Q: What does r2SCAN give for BaGaF5 (space group No. 19)?
A: The per-axis rms displacement of Ba atoms from equilibrium at 0 K is 0.039 Å, the per-axis rms displacement of Ga atoms from equilibrium at 0 K is 0.039 Å and the per-axis rms displacement of F atoms from equilibrium at 0 K is 0.065 Å.

Q: What does r2SCAN give for CaTaSbO6 (space group P-31c)?
A: The per-axis rms displacement of Ca atoms from equilibrium at 0 K is 0.049 Å, the per-axis rms displacement of Ta atoms from equilibrium at 0 K is 0.030 Å, the per-axis rms displacement of Sb atoms from equilibrium at 0 K is 0.031 Å and the per-axis rms displacement of O atoms from equilibrium at 0 K is 0.055 Å.

Q: What does r²SCAN+U give for BiVO(PO4) (space group No. 2)?
A: The per-axis rms displacement of Bi atoms from equilibrium at 0 K is 0.031 Å, the per-axis rms displacement of V atoms from equilibrium at 0 K is 0.040 Å, the per-axis rms displacement of P atoms from equilibrium at 0 K is 0.040 Å and the per-axis rms displacement of O atoms from equilibrium at 0 K is 0.057 Å.

Task: estimate the r2SCAN result for Ti3Pt4Bi2Sb2 (space group No. 121).
Answer: per-axis rms displacement of Ti atoms from equilibrium at 0 K 0.041 Å, per-axis rms displacement of Pt atoms from equilibrium at 0 K 0.030 Å, per-axis rms displacement of Bi atoms from equilibrium at 0 K 0.031 Å and per-axis rms displacement of Sb atoms from equilibrium at 0 K 0.033 Å

Task: estimate the r²SCAN+rVV10 result for rhombohedral CsGeCl3 (space group No. 160).
Answer: per-axis rms displacement of Cs atoms from equilibrium at 0 K 0.058 Å, per-axis rms displacement of Ge atoms from equilibrium at 0 K 0.049 Å and per-axis rms displacement of Cl atoms from equilibrium at 0 K 0.075 Å

Q: What does r²SCAN+U give for SnV3O8 (space group P1)?
A: The per-axis rms displacement of Sn atoms from equilibrium at 0 K is 0.030 Å, the per-axis rms displacement of V atoms from equilibrium at 0 K is 0.036 Å and the per-axis rms displacement of O atoms from equilibrium at 0 K is 0.053 Å.

Task: estimate the r2SCAN result for β-RbCuC2.
Answer: per-axis rms displacement of Rb atoms from equilibrium at 0 K 0.062 Å, per-axis rms displacement of Cu atoms from equilibrium at 0 K 0.056 Å and per-axis rms displacement of C atoms from equilibrium at 0 K 0.071 Å

Q: What does r2SCAN give for YSc3O6 (space group Ia-3)?
A: The per-axis rms displacement of Y atoms from equilibrium at 0 K is 0.035 Å, the per-axis rms displacement of Sc atoms from equilibrium at 0 K is 0.040 Å and the per-axis rms displacement of O atoms from equilibrium at 0 K is 0.054 Å.

Task: estimate the r²SCAN+U result for AgNiGaF6 (space group No. 163).
Answer: per-axis rms displacement of Ag atoms from equilibrium at 0 K 0.047 Å, per-axis rms displacement of Ni atoms from equilibrium at 0 K 0.044 Å, per-axis rms displacement of Ga atoms from equilibrium at 0 K 0.041 Å and per-axis rms displacement of F atoms from equilibrium at 0 K 0.065 Å

Task: estimate the r²SCAN+U result for MnVF4 (space group No. 14).
Answer: per-axis rms displacement of Mn atoms from equilibrium at 0 K 0.045 Å, per-axis rms displacement of V atoms from equilibrium at 0 K 0.042 Å and per-axis rms displacement of F atoms from equilibrium at 0 K 0.065 Å

Q: What does r²SCAN+rVV10 give for C6H6N9Na3O3 (space group No. 190)?
A: The per-axis rms displacement of Na atoms from equilibrium at 0 K is 0.070 Å, the per-axis rms displacement of C atoms from equilibrium at 0 K is 0.059 Å, the per-axis rms displacement of O atoms from equilibrium at 0 K is 0.079 Å, the per-axis rms displacement of N atoms from equilibrium at 0 K is 0.067 Å and the per-axis rms displacement of H atoms from equilibrium at 0 K is 0.151 Å.

Q: What does r2SCAN give for CaZrO3 (space group No. 161)?
A: The per-axis rms displacement of Ca atoms from equilibrium at 0 K is 0.047 Å, the per-axis rms displacement of Zr atoms from equilibrium at 0 K is 0.032 Å and the per-axis rms displacement of O atoms from equilibrium at 0 K is 0.057 Å.

Q: What does r2SCAN give for Ti2Ni2AlSb (space group No. 122)?
A: The per-axis rms displacement of Ti atoms from equilibrium at 0 K is 0.041 Å, the per-axis rms displacement of Ni atoms from equilibrium at 0 K is 0.039 Å, the per-axis rms displacement of Al atoms from equilibrium at 0 K is 0.048 Å and the per-axis rms displacement of Sb atoms from equilibrium at 0 K is 0.032 Å.

Q: What does r2SCAN give for Ni2PtSi4 (space group No. 166)?
A: The per-axis rms displacement of Ni atoms from equilibrium at 0 K is 0.039 Å, the per-axis rms displacement of Pt atoms from equilibrium at 0 K is 0.033 Å and the per-axis rms displacement of Si atoms from equilibrium at 0 K is 0.049 Å.

Task: estimate the r2SCAN result for Ag3F8 (space group No. 14).
Answer: per-axis rms displacement of Ag atoms from equilibrium at 0 K 0.041 Å and per-axis rms displacement of F atoms from equilibrium at 0 K 0.069 Å

Task: estimate the r²SCAN+rVV10 result for MgZrCl6 (space group No. 163).
Answer: per-axis rms displacement of Mg atoms from equilibrium at 0 K 0.064 Å, per-axis rms displacement of Zr atoms from equilibrium at 0 K 0.044 Å and per-axis rms displacement of Cl atoms from equilibrium at 0 K 0.062 Å

Q: What does r²SCAN+rVV10 give for Cu2BeGeTe4 (space group No. 82)?
A: The per-axis rms displacement of Cu atoms from equilibrium at 0 K is 0.050 Å, the per-axis rms displacement of Be atoms from equilibrium at 0 K is 0.071 Å, the per-axis rms displacement of Ge atoms from equilibrium at 0 K is 0.042 Å and the per-axis rms displacement of Te atoms from equilibrium at 0 K is 0.038 Å.

Q: What does r2SCAN give for Cu2ZnO4 (space group Fd-3m)?
A: The per-axis rms displacement of Cu atoms from equilibrium at 0 K is 0.035 Å, the per-axis rms displacement of Zn atoms from equilibrium at 0 K is 0.040 Å and the per-axis rms displacement of O atoms from equilibrium at 0 K is 0.051 Å.

Q: What does r2SCAN give for matlockite-type BaClF (space group No. 129)?
A: The per-axis rms displacement of Ba atoms from equilibrium at 0 K is 0.038 Å, the per-axis rms displacement of Cl atoms from equilibrium at 0 K is 0.061 Å and the per-axis rms displacement of F atoms from equilibrium at 0 K is 0.066 Å.

Q: What does r2SCAN give for SrMgSn (space group No. 62)?
A: The per-axis rms displacement of Sr atoms from equilibrium at 0 K is 0.046 Å, the per-axis rms displacement of Mg atoms from equilibrium at 0 K is 0.063 Å and the per-axis rms displacement of Sn atoms from equilibrium at 0 K is 0.040 Å.

Task: estimate the r2SCAN result for Na2SO3 (space group P-3).
Answer: per-axis rms displacement of Na atoms from equilibrium at 0 K 0.069 Å, per-axis rms displacement of S atoms from equilibrium at 0 K 0.048 Å and per-axis rms displacement of O atoms from equilibrium at 0 K 0.071 Å

Q: What does r²SCAN+rVV10 give for BaLa2Se4 (space group No. 62)?
A: The per-axis rms displacement of Ba atoms from equilibrium at 0 K is 0.040 Å, the per-axis rms displacement of La atoms from equilibrium at 0 K is 0.037 Å and the per-axis rms displacement of Se atoms from equilibrium at 0 K is 0.045 Å.

Q: What does r²SCAN+U give for LuWO4 (space group No. 13)?
A: The per-axis rms displacement of Lu atoms from equilibrium at 0 K is 0.029 Å, the per-axis rms displacement of W atoms from equilibrium at 0 K is 0.026 Å and the per-axis rms displacement of O atoms from equilibrium at 0 K is 0.054 Å.

Task: estimate the r2SCAN result for xenotime YPO4 (space group No. 141).
Answer: per-axis rms displacement of Y atoms from equilibrium at 0 K 0.034 Å, per-axis rms displacement of P atoms from equilibrium at 0 K 0.038 Å and per-axis rms displacement of O atoms from equilibrium at 0 K 0.055 Å